Calculated properties

RPBE predicts that a 6-atom Ru cluster on TiN(111), with a full layer of O in the places of the next N (lowest form found, unreacted with the surface) (remark: the same calculation in r2SCAN+rVV10 missed its lab check; an idealized termination) has a cluster binding energy per atom vs. separated adatoms on the surface (positive = bound) of 1.63 eV, a reaction energy for cluster(N) → cluster(N−1) + isolated adatom, all adsorbed of 3.19 eV, a formation energy per metal atom (reference: bulk metal) of 2.24 eV, a mean adsorption energy per atom relative to free atoms (positive = exothermic) of 3.74 eV and a dissociation energy into adsorbed 3-atom and 3-atom clusters of 5.28 eV. HSE06+D3(BJ)//r2SCAN+rVV10 predicts that Pt_2 cluster on the bare buckled-dimer Si(100) surface in its p(2×2) cell (lowest form found, including any reaction with the surface) (remark: the same calculation in r2SCAN+rVV10 missed its lab check; an atom lies within the surface; it reacts with the surface, and a lower structure may well be missing; the program warned about an electronic state) has a cluster binding energy per atom vs. separated adatoms on the surface (positive = bound) of 0.07 eV. rev-vdW-DF2 predicts that a 6-atom Au cluster on monolayer WS2 (lowest form found, unreacted with the surface) (remark: the same calculation in r2SCAN+rVV10 missed its lab check) has a cluster binding energy per atom vs. separated adatoms on the surface (positive = bound) of 1.42 eV, a reaction energy for cluster(N) → cluster(N−1) + isolated adatom, all adsorbed of 2.26 eV, a formation energy per metal atom (reference: bulk metal) of 1.12 eV, a mean adsorption energy per atom relative to free atoms (positive = exothermic) of 2.25 eV, a dissociation energy into adsorbed 4-atom and 2-atom clusters of 1.51 eV and a dissociation energy into adsorbed 3-atom and 3-atom clusters of 2.54 eV. r2SCAN+rVV10 gives a 5-atom Al cluster on bare Ge(100), with buckled dimers (p(2×2)) (lowest form found, unreacted with the surface) (remark: this method missed its lab check; a much lower form may have been missed; rests on an intact structure that is metastable against reacting with the surface; the flat form isn't level) a cluster binding energy per atom vs. separated adatoms on the surface (positive = bound) of 0.55 eV, a formation energy per metal atom (reference: bulk metal) of 0.18 eV, a mean adsorption energy per atom relative to free atoms (positive = exothermic) of 3.56 eV and a dissociation energy into adsorbed 3-atom and 2-atom clusters of -0.25 eV. r2SCAN+rVV10 predicts that a supported Ag_3 cluster on bare NiAl(110) (lowest form found, unreacted with the surface) (remark: this method missed its lab check) has a cluster binding energy per atom vs. separated adatoms on the surface (positive = bound) of 0.07 eV, a reaction energy for cluster(N) → cluster(N−1) + isolated adatom, all adsorbed of 0.11 eV, a formation energy per metal atom (reference: bulk metal) of 0.26 eV and a mean adsorption energy per atom relative to free atoms (positive = exothermic) of 2.91 eV. r2SCAN+rVV10 gives a 2-atom Ni cluster on bare MgO(100) (lowest form found, unreacted with the surface) (remark: this method missed its lab check) a cluster binding energy per atom vs. separated adatoms on the surface (positive = bound) of 0.81 eV, a reaction energy for cluster(N) → cluster(N−1) + isolated adatom, all adsorbed of 1.62 eV, a formation energy per metal atom (reference: bulk metal) of 2.51 eV and a mean adsorption energy per atom relative to free atoms (positive = exothermic) of 2.34 eV. DFT-PBEsol predicts that a 2-atom Ag cluster on bare cubic TaN(100), distorted (lowest form found, unreacted with the surface) (remark: the same calculation in r2SCAN+rVV10 missed its lab check; a soft, vacancy-free slab, unlike the real crystal) has a cluster binding energy per atom vs. separated adatoms on the surface (positive = bound) of 0.20 eV, a reaction energy for cluster(N) → cluster(N−1) + isolated adatom, all adsorbed of 0.40 eV, a formation energy per metal atom (reference: bulk metal) of 0.96 eV and a mean adsorption energy per atom relative to free atoms (positive = exothermic) of 2.13 eV. DFT-PBEsol predicts that tantalum cluster containing 5 atoms, supported on copper(100) (lowest form found, unreacted with the surface) (remark: the same calculation in r2SCAN+rVV10 missed its lab check) has a cluster binding energy per atom vs. separated adatoms on the surface (positive = bound) of 1.92 eV, a reaction energy for cluster(N) → cluster(N−1) + isolated adatom, all adsorbed of 2.11 eV, a formation energy per metal atom (reference: bulk metal) of 1.75 eV, a mean adsorption energy per atom relative to free atoms (positive = exothermic) of 7.18 eV and a dissociation energy into adsorbed 3-atom and 2-atom clusters of 2.73 eV. HSE06+D3(BJ)//r2SCAN+rVV10 predicts that Co_6/SiO2(101) (α-cristobalite, 4.9 Si-CH3 nm⁻²) (lowest form found, unreacted with the surface) (remark: the same calculation in r2SCAN+rVV10 missed its lab check; rests on an intact structure that is metastable against reacting with the surface; the program warned about an electronic state) has a cluster binding energy per atom vs. separated adatoms on the surface (positive = bound) of 1.40 eV. r2SCAN+rVV10 gives a supported Ni_2 cluster on bare GaAs(110) (lowest form found, including any reaction with the surface) (remark: this method missed its lab check; an atom lies within the surface; it reacts with the surface, and a lower structure may well be missing) a cluster binding energy per atom vs. separated adatoms on the surface (positive = bound) of 0.01 eV, a formation energy per metal atom (reference: bulk metal) of 1.12 eV and a mean adsorption energy per atom relative to free atoms (positive = exothermic) of 3.73 eV. RPBE gives ruthenium cluster containing 5 atoms, supported on rhodium(111) (lowest form found, unreacted with the surface) (remark: the same calculation in r2SCAN+rVV10 missed its lab check) a cluster binding energy per atom vs. separated adatoms on the surface (positive = bound) of 0.80 eV, a reaction energy for cluster(N) → cluster(N−1) + isolated adatom, all adsorbed of 0.91 eV, a formation energy per metal atom (reference: bulk metal) of 1.20 eV, a mean adsorption energy per atom relative to free atoms (positive = exothermic) of 4.78 eV and a dissociation energy into adsorbed 3-atom and 2-atom clusters of 1.46 eV. DFT-PBEsol gives Al_5 cluster on the clean α-Al2O3(0001) surface (lowest form found, unreacted with the surface) (remark: the same calculation in r2SCAN+rVV10 missed its lab check) a cluster binding energy per atom vs. separated adatoms on the surface (positive = bound) of 0.54 eV, a reaction energy for cluster(N) → cluster(N−1) + isolated adatom, all adsorbed of 0.89 eV, a formation energy per metal atom (reference: bulk metal) of 0.53 eV, a mean adsorption energy per atom relative to free atoms (positive = exothermic) of 3.28 eV and a dissociation energy into adsorbed 3-atom and 2-atom clusters of 1.68 eV. r2SCAN+rVV10 gives an adsorbed niobium cluster of 4 atoms on single-layer MoS2 (lowest form found, unreacted with the surface) (remark: this method missed its lab check; rests on an intact structure that is metastable against reacting with the surface) a cluster binding energy per atom vs. separated adatoms on the surface (positive = bound) of 1.70 eV, a reaction energy for cluster(N) → cluster(N−1) + isolated adatom, all adsorbed of 2.26 eV, a formation energy per metal atom (reference: bulk metal) of 2.43 eV, a mean adsorption energy per atom relative to free atoms (positive = exothermic) of 4.33 eV and a dissociation energy into adsorbed 2-atom and 2-atom clusters of 3.18 eV. RPBE gives a 5-atom Ir cluster on Ti(0001) (lowest form found, unreacted with the surface) (remark: the same calculation in r2SCAN+rVV10 missed its lab check; a larger cell may hold a lower, longer shape; the slab's magnetism may be an artefact) a cluster binding energy per atom vs. separated adatoms on the surface (positive = bound) of -0.11 eV, a reaction energy for cluster(N) → cluster(N−1) + isolated adatom, all adsorbed of -0.11 eV, a formation energy per metal atom (reference: bulk metal) of -1.03 eV and a mean adsorption energy per atom relative to free atoms (positive = exothermic) of 7.56 eV. RPBE predicts that a 5-atom Pd cluster on bare β-Mo2N(001) (lowest form found, unreacted with the surface) (remark: the same calculation in r2SCAN+rVV10 missed its lab check) has a cluster binding energy per atom vs. separated adatoms on the surface (positive = bound) of -0.04 eV, a reaction energy for cluster(N) → cluster(N−1) + isolated adatom, all adsorbed of 0.32 eV and a mean adsorption energy per atom relative to free atoms (positive = exothermic) of 3.29 eV. rev-vdW-DF2 gives Rh_3/ZnO(10-10) (wurtzite, bare surface) (lowest form found, unreacted with the surface) (remark: the same calculation in r2SCAN+rVV10 missed its lab check) a cluster binding energy per atom vs. separated adatoms on the surface (positive = bound) of 1.22 eV, a formation energy per metal atom (reference: bulk metal) of 2.35 eV and a mean adsorption energy per atom relative to free atoms (positive = exothermic) of 3.76 eV.